{"compound": "InZnAsTe", "space_group": "#160", "method": "r2SCAN+rVV10", "calculated density [g/cc]": 5.63, "formation energy ΔEcp relative to the most competing phases [meV atom⁻¹]": 10, "cohesive energy [eV atom⁻¹]": 2.90}
{"compound": "ZnMg3Te4", "space_group": "#215", "method": "r2SCAN+rVV10", "calculated density [g/cc]": 4.20, "formation energy ΔEcp relative to the most competing phases [meV atom⁻¹]": 15, "cohesive energy [eV atom⁻¹]": 3.03}